First-principles data

a-InGaZnO4 (low density, 5.53 g/cc), O atom (bonded to 2 Ga and 1 Zn; 3.79 Å from the defect) at interstitial H (charge -1; as a hydroxyl; nearest metals Zn at 2.5 Å, Zn at 2.5 Å, In at 2.6 Å, Ga at 2.7 Å and Ga at 2.9 Å) by HSE06 on r2SCAN geometries (remark: such values missed their lab check; a learned potential made the glass; metals trap two of the electrons, and in HSE06 such forms are almost never as stable as charge +1) -> ¹⁷O QCC (C_Q) 6.41 MHz